Within r2SCAN-L, ordered Mg₀.₂₅Zn₀.₂₅Hg₀.₅Se₀.₂₅Te₀.₇₅ in Pmm2, orthorhombic is found to have a mh* (harmonic average over directions) of 0.133 m_e. RbAcS₂ in P6₃/mmc, hexagonal was studied in DFT (LDA), where its mh* (harmonic average over directions) equals 2.257 m_e. AgLa₂C₃O₉F in P6̄m2, hexagonal was studied in DFT-PBEsol (remark: doubtful), where its mh* (harmonic average over directions) equals 1.920 m_e. Zn₂PBr in I4̄2d, tetragonal was studied in TASK (remark: doubtful), where its mh* (harmonic average over directions) equals 0.773 m_e. AgAl₂O₃Br in Cm, monoclinic was studied in DFT (r2SCAN) (remark: doubtful), where its mh* (harmonic average over directions) equals 0.639 m_e. SrMg₂AsP in P3m1, trigonal (1/1 superlattice) was studied in DFT (r2SCAN), where its mh* (harmonic average over directions) equals 0.339 m_e and its highest Gamma-point phonon wavenumber of the calculated cell equals 302.8 1/cm. Within DFT (r2SCAN), PbSnZn₂Te₄ in I4̄, tetragonal is found to have a mh* (harmonic average over directions) of 0.628 m_e. Within DFT-PBEsol, RbCdIrI₃BrCl₂ in P1, triclinic is found to have a mh* (harmonic average over directions) of 1.772 m_e, a Voigt–Reuss–Hill shear modulus of 4.02 GPa, an E_VRH of 10.99 GPa, a highest Gamma-point phonon wavenumber of the calculated cell of 318.1 1/cm, a RbCdIrBr₄Cl₂–RbCdIrI₄Cl₂ mixing energy (C2 endmembers as reference) of 0.054 meV atom⁻¹ and a Poisson's ratio (Voigt–Reuss–Hill average) of 0.368. In₆P₅As in Pmm2, orthorhombic was studied in LAK, where its mh* (harmonic average over directions) equals 0.231 m_e. LiTiRhSi in F4̄3m, cubic was studied in DFT (r2SCAN) (remark: doubtful), where its mh* (harmonic average over directions) equals 0.952 m_e. Li₂MgCdBiSb in Pmm2, orthorhombic was studied in mTASK, where its mh* (harmonic average over directions) equals 0.207 m_e. Within r2SCAN+D3(BJ), Hf2GeS4Se2 in Cm is found to have a mh* (harmonic average over directions) of 0.370 m_e.